First-principles data

BeAlBS4 (space group I-4) by hybrid DFT (HSE06) → theoretical bandgap energy 3.66 eV